Crystal  Symmetry  System  Functional  net spin moment [μ_B/atom]
Rb3MnCl5  I4/mcm  -  PBEsol  0.56
SrCuMnGe2  I-4m2  -  TM  0.72
CrNi12Sn3  P4/mmm  -  PBEsol  0.09
ScU3Cu8Si8  I4mm  +4.5% biaxial strain in the (001) plane  HSE06  0.32